Task: estimate the B3LYP-D4/C-PCM result for the first transition state in the aqueous cleavage of the Hf-N bond of HfF3-NH2 (a cluster model of the oxidised surface of a nitride of Hf) by H3PO4 (3 further explicit waters, etchant at 1 mol/L, a path on which the metal first binds the new group; at this point: Hf-O forms).
Answer: Hf-N distance (bond to the leaving group) 2.326 Å, magnitude of the imaginary frequency 91 cm-1, Hf-O distance (forming bond) 2.909 Å and angle between the forming bond and the bond to the leaving group 141 degrees

Task: estimate the ωB97X-D3(BJ) result for the gas-phase protolysis Hf(N(CH3)2)3Cp + N2H4 → Hf(N(CH3)2)2(NH2NH)Cp + HN(CH3)2.
Answer: Hf-N distance (new bond in the first product) 2.05 Å, Hf-N Mayer bond order (new bond in the first product) 1.30, Hirshfeld charge on the Hf in the first product 0.60 e, H-N distance (new bond in the second product) 1.01 Å and H-N Mayer bond order (new bond in the second product) 0.98

Q: What does B3LYP-D4/C-PCM give for the first transition state in the aqueous cleavage of the Hf-N bond of HfF3-NH2 (a cluster model of the oxidised surface of a nitride of Hf) by HF with H3O⁺ (3 further explicit waters, etchant at 1 mol/L, its parts already together, a path on which the metal first binds the new group; at this point: Hf-F forms and H transfer)?
A: The Hf-N distance (bond to the leaving group) is 2.321 Å, the magnitude of the imaginary frequency is 88 cm-1, the Hf-F distance (forming bond) is 2.754 Å and the angle between the forming bond and the bond to the leaving group is 70 degrees.